Computed values

Crystal, Space group, Case, Theory, Remark, Result, observed
YAlO₃, #155, -, LDA, doubtful: it includes the strain energy of another functional's geometry, formation enthalpy -3.5 eV per atom, "YAlO3 (perovskite, Pnma): formation enthalpy = -1813.4 kJ/mol (298 K)"
RbK₃Se₂Br₆Cl₆, #160, -, r2SCAN+D3(BJ), doubtful, m_h* (harmonic average over directions) 1.411 m_0, -
SnSiGe₂, #156, "In_Sn (next to 4 Ge), substitution level 1/8", LDA, -, calculated highest occupied to lowest unoccupied eigenvalue gap 0.000 eV, -
Cd₂SeTe, #160, -, vdW-DF-cx, -, calculated width of the largest electronic gap close to E_F 0.227 eV; calculated highest occupied to lowest unoccupied eigenvalue gap 0.227 eV, -
auricupride (AuCu₃), -, "(111) face, 8.6 Å slab", PBEsol, -, surface formation energy 1.4 J m-2, -
InGaTe2, P63mc, "sheet, 1 layer", PBE+D4, doubtful, valence band maximum below the vacuum level 5.3 eV, -
ScCu₃In₂O₆, #12, -, PBEsol, -, lowest q = 0 optical phonon frequency ν_opt (minus sign if imaginary) 58.53 cm^-1, -
Au₂In₃Sn, #160, -, PET-OMAD-S (machine-learned potential), without LO-TO splitting, top zone-centre optical mode 131 cm^-1, -
AlSe, #12, "nanosheet, 1L", r2SCAN+D3(BJ), -, cleavage energy 0.2 J m-2, -
ZrNbC₂, #166, "W_Nb, substitution level 1/7", LDA, -, electronic density of states near the Fermi level (within about 0.4 eV) 0.311 states/eV per atom, -
TaN, -, "(11-20) film, about 10 Å thick, with Nb for the outermost Ta", HSE06, doubtful: this k-mesh is coarse for a metal, work function φ 4.2 eV, -
CdMgTe₂(11-20) slab, #156, 9.1 Å slab, HSE06@PBE, -, CBM depth below vacuum 3.3 eV, -
BiIn2SbTe6, -, "neutral In vacancy (site 2 of 2) in a sheet, 20-atom cell", PBEsol+D3(BJ), "doubtful: the moment doesn't fit the electron count, so bands are partly filled on this k-mesh", net spin magnetization integrated over the cell 0.521 μ_B; maximum local spin moment 0.020 μ_B, -
monoclinic NaOH, P21/m, -, HSE06, -, calculated width of the largest electronic gap close to E_F 4.839 eV; calculated highest occupied to lowest unoccupied eigenvalue gap 4.839 eV, -
BaSrSi₄, #164, "In_Si (site 1 of 2), substitution level 1/16", PBE, -, unit cell dimension a 4.090 Å; c-axis lattice parameter 10.43 Å; ⟨d⟩ from the doped site to its 3 NNs 2.587 Å; lattice volume change on a per-atom basis 2.583 %, -
Pt2Si, I4/mmm, "neutral Pt-on-Si antisite, 24-atom cell", PBEsol, -, electronic density of states near the Fermi level (within about 0.4 eV) 0.392 states/eV per atom, -
InGaS2, R3m, "sheet, 2 layers", LDA, doubtful, CBM depth below vacuum 5.1 eV, -
molybdenite (MoS₂), #194, "Moᵢ⁰, S-rich limit, 24-atom supercell", LDA, doubtful: it includes the strain energy of another functional's geometry, E_form 5.1 eV, -
BaTaS₃, #194, -, r2SCAN+rVV10, doubtful, electronic density of states near the Fermi level (within about 0.4 eV) 0.234 states/eV per atom, -
MgIn2TiN4, P-6m2, -, PET-OMat-S (machine-learned potential), -, formation enthalpy -0.4 eV per atom, -
δ′-Ti2N, I41/amd, "(110) surface, 5.9 Å film", vdW-DF-cx, doubtful: it includes the strain energy of another functional's geometry, surface formation energy 3.1 J m-2, -
Hf₃TiC₂N₂(110) slab, #99, 9.1 Å slab, vdW-DF-C09, -, electronic density of states near the Fermi level (within about 0.2 eV) 0.197 states/eV per atom, -
InAlAsP, #31, -, PET-MAD-S 1.6+D3(BJ) (machine-learned potential), -, volume per atom 24 Å^3/atom, -
cubic perovskite BaZrO₃, -, -, LDA, -, unit cell dimension a 4.140 Å; mass density 6.470 g/cc; mean nearest-neighbour distance 2.242 Å; mean interatomic distance between zirconium and its 6 nearest neighbouring atoms 2.070 Å, "a = 4.19 Å, density = 6.23 g/cm³ (cubic perovskite, theoretical density)"
Al2NP, P3m1, "(11-20) surface, 7.0 Å film", PBE, -, calculated band-gap energy 1.5 eV, -
Cs2NbSbW2O12, C2/m, -, PBEsol, doubtful, effective mass of electrons 2.52 m_0, -
CoNiSi₄(100) slab, #59, 5.7 Å slab, PBEsol, -, mean nearest-neighbour distance 2.293 Å; slab thickness between the outermost nuclei 3.857 Å; shortest interatomic distance 2.277 Å, -
ZnSiO₃, #44, "N_O (site 4 of 4), 16.7% N doping", PBEsol0, -, calculated highest occupied to lowest unoccupied eigenvalue gap 2.572 eV; net spin magnetization integrated over the cell 1 μ_B; maximum local spin moment 0.553 μ_B, -
CuZnO₂, #115, "Mn_Zn, substitution level 1/8", r2SCAN, doubtful: it includes the strain energy of another functional's geometry, energy of substitution -1.2 eV, -
cristobalite-like GeSe₂(110) slab, #122, 10.2 Å slab, PBE, -, calculated lowest direct band-gap energy E_dir 1.378 eV, bulk GeSe2 (P21/c): band gap = 2.5 eV (crystalline)
HfNi₂GaAs(100) slab, #107, 3.8 Å slab, PBE, -, work function φ 3.9 eV, -
TaNbO₅, #6, "V_O⁰ (next to 2 Nb), periodic cell with 28 atoms", optB88-vdW, "doubtful: the moment doesn't fit the electron count, so bands are partly filled on this k-mesh", net spin magnetization integrated over the cell 0.666 μ_B; maximum local spin moment 0.233 μ_B, -